Crystal & Symmetry & System & Functional & Remark & Result & experiment \\
\hline
orthorhombic Mg2Zn5Te7 & Imm2 & Cu substituting for Zn (CuZn) (site 2 of 3), 1/10 substitution & LDA & - & calculated maximum gap around the Fermi energy 1.061 eV; calculated E_LUMO − E_HOMO 0.000 eV & - \\
chalcopyrite MgGeAs2 & - & Co substituting for Mg (CoMg), 1/8 substitution & HSE06 & - & calculated maximum gap around the Fermi energy 1.417 eV; calculated E_LUMO − E_HOMO 1.417 eV; net spin magnetic moment per cell 3 μ_B; highest spin moment of any atom 2.548 μ_B & - \\
cubic In2Si2O7 & Fd-3m & Pd substituting for Si (PdSi), 1/8 substitution & HSE06 & - & calculated maximum gap around the Fermi energy 3.768 eV; calculated E_LUMO − E_HOMO 3.768 eV & - \\
gamma-Ge3N4 & Fd-3m & Rh substituting for Ge (RhGe) (4-fold site), 1/12 substitution & B3LYP & doubtful: the run may have ended in a false, metastable or unconverged electronic or spin state & calculated maximum gap around the Fermi energy 0.360 eV; calculated E_LUMO − E_HOMO 0.000 eV; net spin magnetic moment per cell 0.250 μ_B; highest spin moment of any atom 0.169 μ_B & - \\
trigonal RbHgTlCl6 & P312 & neutral O interstitial defect (O_{i}), 27-atom supercell & PBEsol & - & calculated maximum gap around the Fermi energy 1.624 eV; calculated E_LUMO − E_HOMO 1.624 eV & - \\
Na3InCl6 & R3 & - & HSE06 & - & calculated maximum gap around the Fermi energy 5.126 eV; calculated E_LUMO − E_HOMO 5.126 eV & - \\
trigonal In3AlP2As2 & P3m1 & Si substituting for As (SiAs) (next to 4 In), 1/8 substitution & TASK & - & calculated maximum gap around the Fermi energy 1.269 eV; calculated E_LUMO − E_HOMO 0.000 eV & - \\
orthorhombic CsKCdSn & Amm2 & - & SCAN+rVV10 & - & calculated maximum gap around the Fermi energy 0.234 eV; calculated E_LUMO − E_HOMO 0.234 eV & - \\
AlOCl & - & neutral O-site vacancy (VO) in a sheet, 24-atom supercell & HISS & - & calculated maximum gap around the Fermi energy 5.462 eV; calculated E_LUMO − E_HOMO 5.462 eV & - \\
orthorhombic InGa2AlAs4 & Pmm2 & - & TPSSh & - & calculated maximum gap around the Fermi energy 1.079 eV; calculated E_LUMO − E_HOMO 1.079 eV & - \\
chalcopyrite AgInTe2 & - & Ti substituting for Ag (TiAg), 1/8 substitution & HSE06 & doubtful: the moment doesn't fit the electron count, so bands are partly filled on this k-mesh & calculated maximum gap around the Fermi energy 0.861 eV; calculated E_LUMO − E_HOMO 0.000 eV; net spin magnetic moment per cell 2.26 μ_B; highest spin moment of any atom 1.665 μ_B & undoped AgInTe2 (chalcopyrite, I-42d): band gap = 0.95 eV (thermal gap at 0 K) \\
rhombohedral Na4AgI5 & R-3m & neutral Na-site vacancy (VNa) (site 2 of 2), 30-atom supercell & HSE06 & - & calculated maximum gap around the Fermi energy 3.611 eV; calculated E_LUMO − E_HOMO 0.000 eV; net spin magnetic moment per cell 1 μ_B; highest spin moment of any atom 0.149 μ_B & - \\